formula  case  functional  remark  result
am-Ga2O3  O atom (bonded to 3 Ga; 2.24 Å from the defect) at an O vacancy holding two H (charge 0; as two H on metals; the missing O was bonded to 3 Ga; nearest metals Ga at 1.7 Å, Ga at 1.9 Å, Ga at 2.1 Å, Ga at 2.9 Å and Ga at 3.2 Å)  r²SCAN  not checked against measurements; a learned potential made the glass; with the core hole its sign may differ  O 1s XPS binding energy shift (initial-state approximation) referenced to the mean of all O sites in the defect-free film 0.18 eV; O 1s binding energy shift in the initial-state approximation, relative to the same atom without the defect -0.23 eV
3C-silicon carbide  substitutional Hf impurity at the C site  DD-RSH-CAM  spin-orbit coupling matters here, and is left out; less sure for a partly filled d or f shell; a charge may not be stable  ε(+/0) − E_v 1.81 eV; E_c − ε(+/0) 0.64 eV